Calculated properties

PBEsol gives novgorodovaite (CaCH₂O₃Cl) an average bond length from Ca to its 6 closest atoms of 2.453 angstrom.